* aluminum nitride (AlN), complex formed by C at the N position and C at the N position, charge +1, spin 1/2, about Cs symmetry, nucleus: Al with 3 N at 1.86 to 1.91 Å and 1 C at 2.16 Å, 2.16 Å from the atom with the most spin, mean of 2 alike: HSE06 (remark: this charge is never the stable one; the isotropic part lacks core polarization) smallest-magnitude principal component of A(²⁷Al) 61.9 MHz, intermediate-magnitude principal component of A(²⁷Al) 62.5 MHz, largest-magnitude principal value of the ²⁷Al hyperfine tensor 89.8 MHz
* corundum (Al2O3), complex formed by N at the O position and F at the O position, charge +1, spin 1/2, about C1 symmetry, nucleus: Al with 5 O at 1.87 to 1.99 Å and 1 N at 1.93 Å, 1.93 Å from the atom with the most spin: HSE06 (remark: the isotropic part lacks core polarization) smallest-magnitude principal component of A(²⁷Al) -10.3 MHz, intermediate-magnitude principal component of A(²⁷Al) -16.6 MHz, largest-magnitude principal value of the ²⁷Al hyperfine tensor -16.7 MHz